DFT results

DFT-LDA run on Ag6InSn (P4/mmm), As_Sn defect, (001)-oriented, in-plane biaxial strain of +3%, 1 of 4 sites doped finished: ΔE_sub = 0.41 eV